Calculated properties

PBE+D3(BJ) run on W2SSe3 (Pmn21), -2.25% biaxial strain in the (001) plane (remark: without LO-TO splitting) finished: maximum zone-center phonon frequency (no LO-TO splitting) = 400 cm^-1
PBEsol run on NaCuBr2 (R-3m, no. 166) finished: conduction-band effective mass = 0.24 m_e